Calculated properties

When a Zn atom (bonded to 4 O; 3.67 Å from the defect) at an O vacancy (charge +2; the missing O was bonded to 2 In and 2 Zn; nearest metals Zn at 2.2 Å, In at 2.4 Å, In at 2.4 Å, Ga at 3.0 Å and Zn at 3.5 Å) in amorphous InGaZnO4 is calculated with r2SCAN (remark: such values missed their lab check; a learned potential made the glass; includes a lasting rearrangement of the glass; the sign means little, as η is near 1), the ⁶⁷Zn quadrupolar coupling constant C_Q is 9.2 MHz and the EFG tensor asymmetry is 1.